Computed values

compound & space group & observed & functional & calculated VBM–CBM gap [eV] \\
\hline
K4Sn3Se8 & Ccce & - & DD-r2SCANH with spin-orbit coupling & 2.93 \\
Ti3GeO8 & P2/m & - & HSE06 hybrid DFT & 3.19 \\
monoclinic tellurium pentoxide & No. 4 & - & r2SCAN+rVV10 & 2.48 \\
Tl2Ti4O9 & C2/m & - & HSE06 hybrid DFT & 3.82 \\
tetragonal lead disulfide & No. 137 & - & HSE06+D3 & 0.57 \\
triclinic La36W5TeO72 & No. 2 & - & HSE06 hybrid DFT & 4.60 \\
rhombohedral MgCdPo2 & No. 160 & - & HSE06 hybrid DFT & 0.84 \\
orthorhombic CuCdVO4 & No. 63 & - & HSE06 hybrid DFT & 2.31 \\
monoclinic Be2Sn2AsP3 & No. 5 & - & HSE06 hybrid DFT & 1.47 \\
orthorhombic Lu3SbO7 & No. 63 & - & DD-r2SCANH with spin-orbit coupling & 5.77 \\
Mg7Zn24SnO32 & P1 & - & r2SCANh & 1.81 \\
monoclinic Ag2In2GeS6 & No. 9 & band gap 1.96 eV (monoclinic) & DD-r2SCANH with spin-orbit coupling & 2.45 \\